Calculated properties

At the r2SCAN+rVV10 level, cubic Be2IrLi in Fm-3m shows a magnetic moment of 0.00 μB/atom.